DFT results

Within LDA, ordered Mg$_{0.5}$Cd$_{0.5}$O (R$\bar{3}$m, No. 166) (-1% biaxial strain in the (0001) plane) is found to have a calculated band gap of 1.58 eV.
Within r²SCAN, Sn$_2$C$_9$Si (P3m1, No. 156) is found to have a calculated band gap of 0.00 eV.
AuScS$_2$ (R$\bar{3}$m, No. 166) was studied in HSE, where its calculated band gap equals 2.22 eV.
In$_2$Al$_4$P$_3$As$_3$ (P3m1, No. 156) was studied in HSEsol, where its calculated band gap equals 2.00 eV.
MgSO4 (I41/amd) was studied in EV93, where its calculated band gap equals 6.55 eV.
Within MS1, blue gold (AuIn$_2$) (+0.8% uniaxial strain along [111]) is found to have a calculated band gap of 0.00 eV. When unstrained AuIn2 (Fm-3m) is measured, the band gap is 0 eV (a metal, no gap).
CsMg$_4$Sb$_3$ (P4/mmm, No. 123) (at 2 GPa) was studied in GW (G0W0 from HSE06), where its calculated band gap equals 1.50 eV.
Within r2SCANh, Ag2SnTe3 (Cmc21) is found to have a calculated band gap of 0.68 eV. Measurements on Ag2SnTe3 (phase not stated) find a band gap of 0.08 eV (electrical).
HfZr$_5$Ga$_3$N$_3$ (Cm, No. 8) was studied in HSEsol, where its calculated band gap equals 0.00 eV.
Within HSE03, LaYMn2Os2P4 (C222) is found to have a calculated band gap of 0.00 eV.
cubic barium fluoride (Fm$\bar{3}$m, No. 225) (+1.6% biaxial strain in the (110) plane) was studied in HSE, where its calculated band gap equals 8.69 eV. Experimentally, unstrained BaF2 (cubic fluorite, Fm-3m) has a band gap of 11.0 eV.
Ag$_2$HgCl$_2$Br$_2$ (C2, No. 5) (+1.12% shear strain between [001] and [010]) was studied in DD-PBE0, where its calculated band gap equals 3.30 eV.